DFT results

At the r2SCAN+rVV10 level, a CuInP2S6-type monolayer of CuInP2Se6 (at -1% biaxial strain, uniform polarization reversal at fixed lattice, starting with the dipole pointing up, s is the path length over all atoms) (remark: not checked against measurements) shows an electrostatic potential step ΔV at path length s = 0.28 Å (upper minus lower vacuum) of 0.34 V, an electrostatic potential step ΔV at path length s = 0.55 Å (upper minus lower vacuum) of 0.27 V, an electrostatic potential step ΔV at path length s = 0.83 Å (upper minus lower vacuum) of 0.19 V, an electrostatic potential step ΔV at path length s = 1.1 Å (upper minus lower vacuum) of 0.09 V and an electrostatic potential step ΔV at path length s = 1.39 Å (upper minus lower vacuum) of 0.00 V.